Computed values

We ran r²SCAN+rVV10 on H-covered Al(111) at a coverage of 4.8 H atoms/nm², starting from the clean surface (0.83 nm² cell) (remark: a rebuilt layer, which a real surface needn't reach) and found that its mean Bader charge of added H bonded to 2 Al is -0.88 e and its d_H-Al (avg.), added H bound to 2 Al is 1.759 Å.